{"formula": "wurtzite AlN", "sg": "P63mc", "case": "interstitial C, net spin 0 μB at charge +4 and 1 μB at charge +3", "xc": "HISS", "remark": "one charge is never the lowest (negative U); the same atoms are lower as another defect; an unsure charge correction; such values missed their lab check", "relaxation energy (charge +4, from the geometry of charge +3) [eV]": 1.59, "Huang Rhys factor (charge +4, from the geometry of charge +3)": 21, "effective phonon energy (charge +4, along the +4/+3 configuration coordinate) [meV]": 73, "relaxation energy (charge +3, from the geometry of charge +4) [eV]": 1.36, "Huang Rhys factor (charge +3, from the geometry of charge +4)": 19, "effective phonon energy (charge +3, along the +4/+3 configuration coordinate) [meV]": 68}